a-InGaZnO₄ (low density, 5.53 g/cc), O atom (neighbours Zn at 1.87 Å (which has 4 O), Zn at 1.89 Å (4 O), In at 2.12 Å (5 O); 2.62 Å from the defect) at interstitial H (charge 0; as H on metal; nearest metals Zn at 1.7 Å, In at 2.4 Å, Zn at 2.7 Å, Zn at 3.0 Å and Zn at 3.8 Å) by r²SCAN (remark: a learned potential made the glass; the structure isn't a minimum in HSE06; this form is never the stable one in HSE06) => contact hyperfine parameter for O-17 -26.9 MHz, oxygen-17 principal hyperfine parameter A of smallest magnitude -2.3 MHz, ¹⁷O hyperfine principal value (intermediate in magnitude) -2.6 MHz, ¹⁷O hyperfine coupling Azz (largest-magnitude principal value) -75.9 MHz